Relaxed structures from a DFT study of the aqueous cleavage of the Si-O bond of Si(CH3)(OH)2-OSi(OH)3 (a cluster model of a low-k organosilicate) by H3PO4 with H3O⁺; 3 further explicit waters, its parts already together

They can include metastable forms and fragments. Learned potentials proposed many of the starting structures.

The reactants' complex (1 C, 20 H, 14 O, 1 P and 2 Si atoms, charge +1, singlet), relaxed in B3LYP-D4 in a continuum of water:
38
pbc="F F F"
C 2.71 -1.864 -0.822
Si 1.166 -1.44 0.08
O 0.643 -2.657 1.072
O -0.134 -1.227 -0.911
O 1.395 -0.096 0.983
Si 1.158 1.461 1.375
O 0.961 2.361 0.014
O -0.151 1.652 2.316
O 2.465 2.066 2.141
O -2.638 -1.252 -0.295
P -3.137 -0.055 0.577
O -4.631 -0.423 0.93
O -2.286 -0.025 1.888
O -3.144 1.277 -0.084
O -1.403 -2.171 2.823
O 0.011 0.603 -2.851
O 2.379 1.787 -2.2
O -1.241 2.329 -1.376
H 3.542 -2.009 -0.114
H 2.584 -2.786 -1.41
H 2.986 -1.048 -1.508
H 1.304 -3.164 1.568
H -0.065 -0.594 -1.677
H 1.571 2.198 -0.755
H -0.945 1.094 2.15
H 2.756 1.661 2.972
H -1.645 -1.258 -0.521
H -4.766 -1.268 1.397
H -2.053 -2.891 2.79
H -0.681 -2.432 2.199
H -2.012 1.888 -0.847
H -1.959 -0.944 2.283
H 0.919 0.993 -2.801
H -0.16 0.386 -3.781
H 3.15 1.208 -2.086
H 2.702 2.546 -2.714
H -0.898 1.659 -2.057
H -0.455 2.437 -0.746

The products' complex (1 C, 20 H, 14 O, 1 P and 2 Si atoms, charge +1, singlet), relaxed in B3LYP-D4 in a continuum of water:
38
pbc="F F F"
C 2.503 2.66 1.235
Si 0.86 1.936 0.868
O -0.367 3.012 0.698
O 0.39 0.805 1.96
O -0.236 -2.77 2.355
Si -1.239 -2.392 1.132
O -0.551 -2.698 -0.329
O -1.702 -0.809 1.221
O -2.633 -3.222 1.238
O 2.851 0.73 -1.965
P 1.491 0.086 -1.492
O 0.631 -0.035 -2.784
O 1.652 -1.188 -0.738
O 0.865 1.237 -0.648
O -2.303 2.644 -1.204
O -2.893 0.215 -0.884
O 2.043 -1.315 1.988
O -1.575 -1.38 -2.487
H 2.482 3.206 2.192
H 3.258 1.862 1.31
H 2.807 3.356 0.438
H -0.636 3.576 1.439
H 1.058 0.097 2.167
H 0.311 -2.238 -0.504
H -1.022 -0.168 1.55
H -2.645 -4.171 1.047
H 3.443 0.141 -2.467
H -0.23 -0.572 -2.715
H -1.317 -2.056 -1.811
H -1.592 2.851 -0.552
H 0.662 -2.357 2.344
H -2.631 1.218 -1.033
H -2.474 -0.344 -1.612
H -2.467 -0.113 -0.026
H 2.154 -1.336 1.009
H 2.924 -1.42 2.377
H -1.911 2.806 -2.078
H -1.961 -1.854 -3.241

An intermediate (1 C, 20 H, 14 O, 1 P and 2 Si atoms, charge +1, singlet), relaxed in B3LYP-D4 in a continuum of water:
38
pbc="F F F"
C 0.082 2.403 1.962
Si 0.59 1.065 0.788
O 2.159 0.543 0.587
O 1.18 2.509 -0.533
O -0.509 0.541 -0.319
Si -0.79 -0.321 -1.661
O -2.275 -0.974 -1.457
O 0.304 -1.538 -1.797
O -0.8 0.619 -2.991
O -2.227 -0.207 2.604
P -0.932 -1.037 2.518
O 0.261 -0.278 1.965
O -0.502 -1.37 3.995
O -1.236 -2.319 1.727
O 0.404 -3.365 0.201
O 1.731 1.69 -3.018
O -3.807 -0.216 0.672
O 2.807 -0.535 -1.916
H 0.129 3.42 1.552
H 0.733 2.357 2.85
H -0.945 2.206 2.304
H 2.39 -0.207 1.156
H 0.521 3.213 -0.648
H -2.716 -1.44 -2.184
H 1.256 -1.283 -1.931
H 0.048 1.079 -3.197
H -2.884 -0.201 1.775
H 1.447 2.244 -1.46
H -1.143 -1.892 4.51
H 1.304 -3.365 0.564
H 0.423 -2.744 -0.573
H -0.488 -2.769 1.108
H 2.189 2.271 -3.645
H 2.321 0.916 -2.854
H -3.307 -0.479 -0.14
H -4.14 0.678 0.495
H 3.62 -1.056 -2.001
H 2.802 -0.16 -1.007

An intermediate (1 C, 20 H, 14 O, 1 P and 2 Si atoms, charge +1, singlet), relaxed in B3LYP-D4 in a continuum of water:
38
pbc="F F F"
C 1.708 0.347 1.922
Si 0.173 -0.043 0.973
O -0.96 0.608 2.291
O -0.499 -1.549 0.968
O 1.184 -0.669 -0.559
Si 1.026 -2.007 -1.532
O 2.039 -1.841 -2.784
O 1.45 -3.387 -0.796
O -0.552 -1.984 -1.997
O -2.402 2.434 -0.888
P -1.323 1.378 -1.303
O -2.142 0.051 -1.521
O -0.55 1.828 -2.483
O -0.44 1.156 -0.03
O 1.635 0.715 -3.681
O -3.242 1.794 1.551
O -1.124 -0.547 4.604
O 2.839 1.054 -1.284
H 2.545 -0.304 1.635
H 1.53 0.247 3.002
H 2.002 1.392 1.728
H -1.025 0.151 3.195
H -1.257 -1.705 1.549
H 1.953 -0.987 -3.279
H 0.954 -3.663 -0.01
H -0.896 -2.68 -2.579
H -2.803 2.264 0.016
H -1.596 -0.756 -1.758
H 1.769 1.076 -4.569
H -4.018 1.209 1.546
H 2.633 1.093 -2.249
H 0.792 1.105 -3.338
H -3.482 2.535 2.132
H -1.84 1.015 2.047
H -0.247 -0.692 4.994
H -1.52 -1.432 4.547
H 1.922 0.035 -0.844
H 3.761 0.759 -1.216
